DFT results

According to r²SCAN on HSE06 geometries, the (Al_B + Be_B) complex in h-BN (at the measured lattice, charge 0, spin 1/2, about C1 symmetry, nucleus: B with 3 N at 1.41 to 1.44 Å, 1.41 Å from the atom with the most spin) (remark: in a test radical the isotropic part was over 25% off the all-electron value) has an isotropic ¹¹B hyperfine coupling constant of -26.7 MHz and an A_dip(¹¹B) (A∥ = A_iso + 2A_dip) of 3.18 MHz.